Simulation summary

Q: What does r2SCAN give for Ba12Zn5In (Immm)?
A: The heat of formation is -0.2 eV/atom.

Task: estimate the r2SCAN+rVV10 result for C8H4O8Pb2 (P-1).
Answer: heat of formation -0.8 eV/atom

Task: estimate the r2SCAN result for Fr3K(SeO3)2 (P-3m1).
Answer: heat of formation -1.6 eV/atom

Q: What does r2SCAN give for TiTaZn2 (P4mm)?
A: The heat of formation is -0.1 eV/atom.

Task: estimate the r2SCAN result for Mg2AgAu5 (I4/mmm).
Answer: heat of formation -0.4 eV/atom

Task: estimate the r2SCAN result for CaPa2MoO8 (Cmmm).
Answer: heat of formation -3.3 eV/atom

Task: estimate the r2SCAN result for Na2CuIrF7 (Imma).
Answer: heat of formation -2.2 eV/atom

Task: estimate the r2SCAN result for YAuSi (P63/mmc).
Answer: heat of formation -0.9 eV/atom

Q: What does r2SCAN+rVV10 give for RbCmSiS4 (Pnma)?
A: The heat of formation is -1.6 eV/atom.

Task: estimate the r2SCAN result for Na4Pu3SbS8 (R-3m).
Answer: heat of formation -1.6 eV/atom

Q: What does r2SCAN+U+rVV10 give for K3Cu2Br2Cl5 (I4/mmm)?
A: The heat of formation is -1.4 eV/atom.

Task: estimate the r2SCAN result for Ca2AlVO6 (P21/c).
Answer: heat of formation -3.1 eV/atom

Task: estimate the r2SCAN result for K6(SeO5)(SeO4) (P41212).
Answer: heat of formation -1.5 eV/atom

Q: What does r2SCAN give for Co4Ni2Rh3 (C2/m)?
A: The heat of formation is 0.0 eV/atom.

Task: estimate the r2SCAN result for CaFePN (P4/nmm).
Answer: heat of formation -1.0 eV/atom

Q: What does r2SCAN give for TaAuZn (P4/nmm)?
A: The heat of formation is -0.1 eV/atom.

Q: What does r2SCAN give for Cu10In7 (C2/m)?
A: The heat of formation is -0.1 eV/atom.

Q: What does r2SCAN give for Sr3IrIn3 (C2/m)?
A: The heat of formation is -0.5 eV/atom.

Q: What does r2SCAN give for Ba2Pd6GaB (R-3m)?
A: The heat of formation is -0.6 eV/atom.

Task: estimate the r2SCAN result for SrMg6Zn6 (Immm).
Answer: heat of formation -0.1 eV/atom

Q: What does r2SCAN give for Li3GaSiO5 (Pna21)?
A: The heat of formation is -2.5 eV/atom.

Task: estimate the r2SCAN+rVV10 result for Ba3ZnP3 (Cmce).
Answer: heat of formation -1.1 eV/atom

Q: What does r2SCAN give for Ru2Al (Cmcm)?
A: The heat of formation is -0.4 eV/atom.

Q: What does r2SCAN give for Ce3Y2PuS6 (C2/m)?
A: The heat of formation is -2.3 eV/atom.